Formula, Symmetry, Case, Method, Remark, Result
germanium-silicon bond oxidation by an aqueous etchant of H2O2 plus HCl in the Ge(SiH3)2(OH)-SiH3 cluster used to model SiGe, -, "1 mol dm⁻³ preassociated etchant, 3 further water molecules treated explicitly, oxidation in more than one elementary step", ωB97M-V/C-PCM//B3LYP-D4, this method missed its lab check; the change with temperature is unreliable; ωB97M-V's barriers for Ge and SiGe are far above those from measured etch rates, per-bond log10 TST rate (rate in s⁻¹) for 1 M preassociated etchant at T = 80 °C -0.6
Si dangling bond (backed by two C and one N) with added NH2 near the interface of nitrided SiO2 on 4H-SiC(11-20), -, 0.7 Å into the 4H-SiC from interface 2, HSE06 hybrid DFT, one site in one model; its depth differs with its charge, total spin moment in charge state 0 0.00 μB
CoSi, #198, chlorine trapped by the cobalt vacancy, PBEsol on rescaled r2SCAN geometries, "not checked against measurements; the small cell strains the interstitial, raising its energy", log10 of the vacancy concentration per host atom required to trap 50% of the Cl at 100 °C -52.1; log10 of the vacancy concentration per host atom required to trap 50% of the Cl at 400 °C -29.3; log10 of the vacancy concentration per host atom required to trap 50% of the Cl at 800 °C -18.7
gas-phase dissociative ionization e⁻ + MoO2(NH2)(iPr-amd) → MoO2(iPr-amd)⁺ + NH2 + 2 e⁻, -, "iPr-amd: N,N'-diisopropylacetamidinato", r2SCAN-D4//ωB97X-D3(BJ), not checked against measurements, thermochemical onset at 0 K 9.70 eV
loss of CH3CH(CH2)CH3 from cyclopentadienyl Al(CH3CH(CH2)CH3)2(Cp)* to give Al(CH3CH(CH2)CH3)(Cp)* and CH3CH(CH2)CH3* on the Al termination of NiAl(100), -, -, r2SCAN+rVV10//rev-vdW-DF2, the same calculation in rev-vdW-DF2 missed its lab check, transition-state energy referenced to the vapor-phase reactant -2.45 eV
amorphous indium gallium oxide with an atomic In:Ga ratio of 3:1, -, "Ga atom (bonded to 4 O; 2.01 Å from the defect) at an O vacancy (charge +2; the missing O was bonded to 2 In and 2 Ga; nearest metals Ga at 2.0 Å, Ga at 2.1 Å, In at 2.6 Å, In at 2.7 Å and In at 3.6 Å)", LAK on r2SCAN geometries, "such values missed their lab check; a learned potential made the glass; the sign means little, as η is near 1", NQCC C_Q for Ga-71 16.5 MHz
CaAg2, #74, -, RPBE, not checked against measurements, "(ρ₀λ)_a, constant mean free path 12.6 ×10⁻¹⁶ Ω m²; ρλ along the b axis at constant λ 20.3 ×10⁻¹⁶ Ω m²; ρλ along the c axis at constant λ 16.0 ×10⁻¹⁶ Ω m²; orientation-averaged ρ₀λ figure of merit in the constant-mean-free-path approximation 15.7 ×10⁻¹⁶ Ω m²"
the second intermediate in the aqueous cleavage of the Ge-Ge bond of Ge(OH)2F-GeH3 (a cluster model of germanium) by F⁻, -, "3 further explicit waters, etchant at 1 mol/L, associative path; at this point: adduct", ωB97M-V/SMD//B3LYP-D4, -, Ge-Ge WBO (bond to leaving group) 0.86; IAO charge on the central Ge atom 1.42 e; IAO charge on the leaving Ge 0.17 e
Re, #194, "freestanding 3.11-nm-thick (10-10)-oriented thin film, 26 atomic planes, top and bottom Re-terminated and truncated 0.80 Å above the next plane, [1-210] transport at 300 K", RPBE on rescaled r2SCAN geometries, not checked against measurements, Sharvin conductance per unit width with EF shifted by -0.2 eV 42.8 G₀/nm; Sharvin conductance per unit width with EF shifted by -0.1 eV 39.7 G₀/nm; Sharvin conductance per unit width with EF shifted by +0.1 eV 40.2 G₀/nm; Sharvin conductance per unit width with EF shifted by +0.2 eV 40.0 G₀/nm
"TS2 (Si(OH)2F-OSi(OH)3 + HF, Si–O cleavage, SiO2 cluster model, aq.)", -, "2 further explicit waters, etchant at 1 mol/L, associative path; at this point: H transfer", B3LYP-D4/C-PCM, -, interatomic distance r(Si-O) for the bond to the departing group 1.838 Å; modulus of the imaginary frequency ωi 536 cm-1
theta-Al2O3, C2/m, "F on O's site next to Ga on Al's site, in its lowest form at each charge", HSE06 hybrid DFT, the pair may not be bound; not checked against measurements, "shift of the defect formation energy on -1.5% hydrostatic volume change, q = +1, Fermi level pinned at the valence band maximum 73 meV; shift of the defect formation energy on +1.5% hydrostatic volume change, q = +1, Fermi level pinned at the valence band maximum -74 meV; formation energy at -2% (001) biaxial strain relative to the unstrained crystal, charge state +1, Fermi level at the valence band maximum 137 meV; formation energy at +2% (001) biaxial strain relative to the unstrained crystal, charge state +1, Fermi level at the valence band maximum -146 meV; change in defect formation energy at -1% strain under uniaxial stress along [100], charge state +1, Fermi level at the VBM 10 meV; change in defect formation energy at +1% strain under uniaxial stress along [100], charge state +1, Fermi level at the VBM -12 meV"
amorphous gallium zinc oxide with an atomic Ga:Zn ratio of 1:2, -, hydroxyl's O at interstitial H (charge +1), HSE06 ΔSCF on r2SCAN geometries, a learned potential made the glass; most sites include a lasting rearrangement of the glass, 1-standard-deviation spread of the O 1s XPS chemical shift over 27 sites 0.49 eV